Calculated properties

orthorhombic La5P4As [Immm, no. 71] was studied in MS0, where its formation enthalpy equals -1.69 eV atom⁻¹.
V5Pt3 [P-4m2] was studied in LAK (remark: doubtful: it includes the strain energy of another functional's geometry), where its formation enthalpy equals -0.47 eV atom⁻¹.
orthorhombic PdSb2 [Pnnm, no. 58] was studied in PET-OMAD-S (machine-learned potential), where its formation enthalpy equals -0.35 eV atom⁻¹.
Within SevenNet-0 (machine-learned potential), hexagonal InYO2 [P63/mmc, no. 194] (remark: doubtful: it relaxed to a cell whose proportions differ from the given one's by over 8%) is found to have a formation enthalpy of -1.62 eV atom⁻¹.
trigonal Mg2Zn4S5Se [P3m1, no. 156] was studied in PBEsol, where its formation enthalpy equals -0.98 eV atom⁻¹.
hexagonal Ni2InSn [P63/mmc, no. 194] was studied in PBEsol, where its formation enthalpy equals -0.20 eV atom⁻¹.
Within r²SCAN, trigonal AcScTeO6 [P312, no. 149] is found to have a formation enthalpy of -2.74 eV atom⁻¹.
Within r²SCAN+SOC, Sn2Si3 [R3m] is found to have a formation enthalpy of 0.15 eV atom⁻¹.
tetragonal TiMo3C2N2 [I4/mmm, no. 139] was studied in PET-MAD-S 1.6 (machine-learned potential), where its formation enthalpy equals -0.44 eV atom⁻¹.
Within PBEsol, AlB2PAs2 [Imm2] is found to have a formation enthalpy of -0.13 eV atom⁻¹.
Within HSE06, Ba3Au2Zn2As4 [P-3m1] is found to have a formation enthalpy of -0.91 eV atom⁻¹.
Within PBEsol, rhombohedral Sn5SiC2 [R3m, no. 160] is found to have a formation enthalpy of 0.58 eV atom⁻¹.
monoclinic Sr5CaAg4Hg2 [C2/m, no. 12] was studied in PET-OMat-S (machine-learned potential), where its formation enthalpy equals -0.35 eV atom⁻¹.
tetragonal ScAg2Sb [P4/mmm, no. 123] was studied in rev-vdW-DF2 (remark: doubtful: it includes the strain energy of another functional's geometry), where its formation enthalpy equals -0.38 eV atom⁻¹.
Within vdW-DF3-opt2, Ga2Al2As2PSb [P2] is found to have a formation enthalpy of -0.35 eV atom⁻¹.
tetragonal Cd5S4Se [I-4, no. 82] was studied in PET-OMAD-S (machine-learned potential), where its formation enthalpy equals -0.62 eV atom⁻¹.
Within HSE06, WRu3In2 [P4/mmm] is found to have a formation enthalpy of -0.10 eV atom⁻¹.
cubic CoMg [Pm-3m, no. 221] was studied in HSE06 (remark: doubtful), where its formation enthalpy equals 0.01 eV atom⁻¹.
Within HSE06, tetragonal CdMgZn2Te4 [I-4, no. 82] (remark: doubtful: it includes the strain energy of another functional's geometry) is found to have a formation enthalpy of -0.71 eV atom⁻¹.
Within SCAN, Al4N3P [Pmm2] (remark: doubtful: it includes the strain energy of another functional's geometry) is found to have a formation enthalpy of -1.24 eV atom⁻¹.
orthorhombic In3Ga3NAs5 [Pmm2, no. 25] was studied in r²SCAN, where its formation enthalpy equals -0.27 eV atom⁻¹.
Within r²SCAN+D3(BJ)+SOC, rhombohedral MgAcGeBr [R-3m, no. 166] (remark: doubtful: it includes the strain energy of another functional's geometry) is found to have a formation enthalpy of -1.32 eV atom⁻¹.
rhombohedral Pb5Se4Te [R3m, no. 160] was studied in PBEsol, where its formation enthalpy equals -0.28 eV atom⁻¹.
Hf2NbAu [P4/mmm] was studied in r²SCAN+SOC, where its formation enthalpy equals -0.31 eV atom⁻¹.